DFT results

When double perovskite Ba<sub>2</sub>ScTaO<sub>6</sub> is calculated with MACE-MPA-0 (machine-learned potential), the volume is 14.4 Å³ per atom. When As4 Cd2 Ge1 Si1 (space group I-4) is calculated with GGA-PBEsol, the volume is 24.3 Å³ per atom.